Computed values

With LDA, we obtain for TiB2 (space group P-3m1) a density of states within about 0.4 eV of the Fermi level of 0.138 states/eV per atom.